Calculated properties

GaSc₃N₄ in P-43m, neutral Sc vacancy (V_Sc), 32-atom simulation cell, with respect to the elemental phases
functional: SevenNet-l3i5+D3(BJ) (machine-learned potential)
formation energy E_f: 9.33 eV

MgZnO2 in P3m1, neutral Mg-on-Zn antisite, 36-atom cell, from the pure elements
functional: PBE+rVV10L
remark: doubtful: it includes the strain energy of another functional's geometry
formation energy E_f: -2.46 eV

α-Zn3P2 in P42/nmc, neutral Li interstitial, 40-atom cell, P-rich
functional: DFT (PBE)
formation energy E_f: -0.41 eV

AlB2-type hafnium diboride in P6/mmm, neutral Hf vacancy (V_Hf), 24-atom host supercell, Hf-rich regime
functional: DFT (r2SCAN)
formation energy E_f: 5.46 eV